At the transition-state theory on r2SCAN+rVV10 level, the reaction MoCl5 → MoCl4* + Cl* at a full inhibitor layer of butylphosphonic acid (bound by BuPO3H2 → PC4H10O3* + ½ H2; 5.4 per nm²) on Co(0001) (clean surface) (lateral cell area 1.47 nm², under 10 Pa of gas) (remark: not checked against measurements; a surface atom is drawn up, over an unknown barrier; an upper limit; from a constrained structure, not a true saddle; the true top may be higher; with estimated vibrations) shows a log10 of the reaction probability per collision (400 °C) of -21.8.

According to transition-state theory on optB88-vdW//r2SCAN+rVV10, the reaction [C5HF6O2]* + MoO2Cl2 → Cl* + [C5HF6O2]MoO2Cl* at a full inhibitor layer of hexafluoroacetylacetone (enol) (bound by Hhfac → C5HO2F6* + ½ H2; 2.8 per nm²), less one molecule per cell, on clean TiN(100) (lateral cell area 1.78 nm², under 10 Pa of gas) (remark: not checked against measurements; from a constrained structure, not a true saddle; its electronic state is in doubt; no saddle was found; with estimated vibrations) has a log10 of the reaction probability per collision (400 °C) of 0.0.